DFT results

formula & case & functional & result \\
\hline
h-BN-like ZnO with 4.17% Sn and 4.17% compensating vacancies on the cation sublattice, constrained to be planar & zero stress, one Zn44Sn2O48 special quasirandom structure (SQS) & r2SCAN+rVV10 & mean Bader net atomic charge on zinc 1.31 e; mean Bader net atomic charge on tin 2.46 e; mean Bader net atomic charge on oxygen -1.30 e \\
layered hexagonal (held flat) ZnO with Co on 8.33% of the cation sites & stress-free, one quasi-random Zn44Co4O48 cell & r2SCAN+rVV10 & mean Bader net atomic charge on zinc 1.31 e; mean Bader net atomic charge on cobalt 1.29 e; mean Bader net atomic charge on oxygen -1.31 e \\
cubic zinc-blende Zn0.67Mg0.33O with Ce substituted on 4.17% of the cation sites and 4.17% of the cation sites left vacant for charge compensation & zero stress, one Zn28Mg16Ce2O48 special quasirandom structure (SQS) & r2SCAN+rVV10 & mean Bader net atomic charge on zinc 1.26 e; mean Bader net atomic charge on magnesium 1.73 e; mean Bader net atomic charge on cerium 2.34 e; mean Bader net atomic charge on oxygen -1.41 e \\